* CaSb2Te4 (space group R-3m), temperature: 300, doping: 20: r2SCAN with spin-orbit coupling transport effective mass of electrons for n = 10²⁰ cm⁻³ at room temperature 0.47 m0, maximum n-type power factor at room temperature (τ = 10 fs) 2.2 μW/(cm K²), doping-optimised n-type power factor along the most favourable axis at room temperature for a 10 fs scattering time 3.1 μW/(cm K²), hole m*_cond at p = 10²⁰ cm⁻³ and 300 K 0.57 m0, power factor S²σ at optimal hole doping at room temperature for a relaxation time of 10 fs 3.6 μW/(cm K²), peak thermoelectric power factor (PF) for holes along the most favourable axis at room temperature with a constant relaxation time of 10 fs 5.0 μW/(cm K²)
* PtAs₂ (space group Pa-3), temperature: 300, doping: 20: r2SCAN with spin-orbit coupling transport effective mass of electrons for n = 10²⁰ cm⁻³ at room temperature 0.19 m0, maximum n-type power factor at room temperature (τ = 10 fs) 5.8 μW/(cm K²), doping-optimised n-type power factor along the most favourable axis at room temperature for a 10 fs scattering time 5.8 μW/(cm K²), hole m*_cond at p = 10²⁰ cm⁻³ and 300 K 0.23 m0, power factor S²σ at optimal hole doping at room temperature for a relaxation time of 10 fs 26.4 μW/(cm K²), peak thermoelectric power factor (PF) for holes along the most favourable axis at room temperature with a constant relaxation time of 10 fs 26.4 μW/(cm K²)